Simulation summary

We ran PBEsol on VPd₂Cu in P4/mmm (remark: doubtful) and found that its electron-phonon coupling strength λ is 0.520.

Measurements on TaGe2 (P6222) find a resistivity of 70.5 μΩ cm (298 K). When tantalum digermanide (TaGe₂) in I4/mmm is calculated with r2SCAN, the basal-plane ρ_e-ph at 300 K is 9.185 μΩ-cm, the c-axis electron-phonon resistivity at 300 K is 13.57 μΩ-cm, the electron-phonon coupling strength λ is 0.284 and the mean free path of electrons at 300 K is 13.89 nm.

We ran PET-MAD-S 1.6 (machine-learned potential) on strontium nickelate (SrNiO₃) in P6₃mc and found that its mean atomic volume is 12.0 Å3/atom.

We ran HSE06 on ScInN2 in R3m (-0.5% biaxial strain in the (0001) plane) and found that its computed E_g is 2.24 eV.